Calculated properties

crystal	symmetry	system	lab value	theory	remark	result
La2PAs	P4/mmm	(110) surface, 9.1 Å film	-	WC	-	near-Fermi-level density of states (DOS, window half-width ≈ 0.2 eV) 0.055 states/eV per atom
CsCl-type uranium arsenide	-	(110) slab, thickness t = 14.6 Å	-	DFT-LDA	-	near-Fermi-level density of states (DOS, window half-width ≈ 0.2 eV) 2.906 states/eV per atom; spin polarization P close to the Fermi level 76.13 %; largest atomic spin magnetic moment 2.368 Bohr magnetons
SrMg2InGe	I4mm	(100) surface, 9.1 Å film	-	r2SCAN+SOC	doubtful	near-Fermi-level density of states (DOS, window half-width ≈ 0.2 eV) 0.356 states/eV per atom
Mo2CrRuN4	P3m1	(11-20) slab, thickness t = 4.2 Å	-	HSE	-	near-Fermi-level density of states (DOS, window half-width ≈ 0.2 eV) 0.243 states/eV per atom
Cu2SnBi	P-3m1	(10-10) slab, thickness t = 3.7 Å	-	SOGGA	-	near-Fermi-level density of states (DOS, window half-width ≈ 0.2 eV) 0.483 states/eV per atom
TiTaAl	P6_3/mmc	-	-	r²SCAN	-	near-Fermi-level density of states (DOS, window half-width ≈ 0.2 eV) 0.345 states/eV per atom
HgSnBi2	Fm-3m	(110) slab, thickness t = 13.5 Å	-	HSE	doubtful	near-Fermi-level density of states (DOS, window half-width ≈ 0.2 eV) 0.381 states/eV per atom
YNiP2	I-4m2	-	-	DFT-LDA	-	near-Fermi-level density of states (DOS, window half-width ≈ 0.2 eV) 0.325 states/eV per atom; mean Fermi speed 5.954 10⁵ m/s
HfPdCuSi2	I-4m2	(100) slab, thickness t = 3.8 Å	-	HSE	-	near-Fermi-level density of states (DOS, window half-width ≈ 0.2 eV) 0.311 states/eV per atom
Pt3Sn4	C2/m	-	-	MS-PBEl	-	near-Fermi-level density of states (DOS, window half-width ≈ 0.2 eV) 0.310 states/eV per atom
Mg2Au3Ag4	C2/m	(100) slab, thickness t = 8.7 Å	-	GGA-PBEsol	-	near-Fermi-level density of states (DOS, window half-width ≈ 0.2 eV) 0.292 states/eV per atom
L12 MnPd3	Pm-3m	-	MnPd3 (tetragonal, I4/mmm): ordered moment 4.1 μB (for Mn, 77 K)	HISS	-	near-Fermi-level density of states (DOS, window half-width ≈ 0.2 eV) 0.482 states/eV per atom; spin polarization P close to the Fermi level -61.24 %; largest atomic spin magnetic moment 4.479 Bohr magnetons
MgIrZn	I4mm	(110) slab, thickness t = 8.9 Å	-	HSE	-	near-Fermi-level density of states (DOS, window half-width ≈ 0.2 eV) 0.410 states/eV per atom
Mn2Fe3Ni2	C2/m	(100) surface, 9.9 Å film	-	SCAN+rVV10	not the ground state	near-Fermi-level density of states (DOS, window half-width ≈ 0.2 eV) 0.954 states/eV per atom; spin polarization P close to the Fermi level -32.02 %; largest atomic spin magnetic moment 3.255 Bohr magnetons
Sc2NiGa	-	(110) surface slab, thickness ≈ 9 Å, indices referred to the ordered cell, Co substituted for the outermost Ni	-	r²SCAN	-	near-Fermi-level density of states (DOS, window half-width ≈ 0.2 eV) 0.761 states/eV per atom
Ca3Ga4Al2	C2/m	-	-	GGA-PBEsol	-	near-Fermi-level density of states (DOS, window half-width ≈ 0.2 eV) 0.379 states/eV per atom; isotropic shear modulus μ (Hill approximation) 36.46 GPa; Hill-averaged Young's modulus 88.48 GPa; Poisson's ratio (Voigt–Reuss–Hill average) 0.213; isotropic aggregate VP 5.070 km/s; polycrystalline transverse sound velocity 3.060 km/s
YZr2N3	P-3m1	(10-10) slab, thickness t = 14.2 Å	-	DFT-LDA	-	near-Fermi-level density of states (DOS, window half-width ≈ 0.2 eV) 0.356 states/eV per atom
SrNiGe3	I4mm	(100) slab, thickness t = 8.7 Å	-	rev-vdW-DF2	doubtful	near-Fermi-level density of states (DOS, window half-width ≈ 0.2 eV) 0.430 states/eV per atom
NiBiSe	P2_13	(001) slab, thickness t = 9.2 Å	-	DFT-LDA	-	near-Fermi-level density of states (DOS, window half-width ≈ 0.2 eV) 0.541 states/eV per atom
CaMg2Ir	Cmcm	-	-	r2SCAN+SOC	-	near-Fermi-level density of states (DOS, window half-width ≈ 0.2 eV) 0.423 states/eV per atom
CaSn4Se6	-	(100) film, about 9 Å thick (on the ordered crystal's own axes), with Te for the outermost Se	-	GGA-PBEsol	-	near-Fermi-level density of states (DOS, window half-width ≈ 0.2 eV) 0.367 states/eV per atom
Pd7CuP2	I4/mmm	(100) slab, thickness t = 5.8 Å	-	r2SCAN+SOC	doubtful	near-Fermi-level density of states (DOS, window half-width ≈ 0.2 eV) 0.368 states/eV per atom
NbAu4	R-3m	(0001) slab, thickness t = 11.9 Å	-	GGA-PBEsol	-	near-Fermi-level density of states (DOS, window half-width ≈ 0.2 eV) 0.496 states/eV per atom
PtGeSb	P2_1/c	(010) slab, thickness t = 12.9 Å	-	GGA-PBEsol	-	near-Fermi-level density of states (DOS, window half-width ≈ 0.2 eV) 0.339 states/eV per atom
NbW2	Cmmm	(010) slab, thickness t = 13.5 Å	-	r2SCAN+SOC	-	near-Fermi-level density of states (DOS, window half-width ≈ 0.2 eV) 0.618 states/eV per atom
RhPt2Zn3	P4/mmm	-	-	r2SCAN+SOC	-	near-Fermi-level density of states (DOS, window half-width ≈ 0.2 eV) 0.209 states/eV per atom
Ca2YAu2AgIn3	Amm2	(010) slab, thickness t = 13.5 Å	-	MGGAC	doubtful	near-Fermi-level density of states (DOS, window half-width ≈ 0.2 eV) 0.583 states/eV per atom
Sc5Au4In	P4/mmm	(101) surface, 13.2 Å film	-	HSE	-	near-Fermi-level density of states (DOS, window half-width ≈ 0.2 eV) 0.372 states/eV per atom
ZrAuIn	P-62m	(10-10) surface, 6.2 Å film	-	r²SCAN	-	near-Fermi-level density of states (DOS, window half-width ≈ 0.2 eV) 0.951 states/eV per atom
ScAgGe	P-6m2	-	-	optPBE-vdW	-	near-Fermi-level density of states (DOS, window half-width ≈ 0.2 eV) 0.299 states/eV per atom
Ta3W2C5	Immm	(010) slab, thickness t = 6.6 Å	-	GGA-PBEsol	-	near-Fermi-level density of states (DOS, window half-width ≈ 0.2 eV) 0.568 states/eV per atom
Sc3RhIn3Sn2	P-62m	(10-10) slab, thickness t = 19.0 Å	-	r²SCAN	-	near-Fermi-level density of states (DOS, window half-width ≈ 0.2 eV) 0.376 states/eV per atom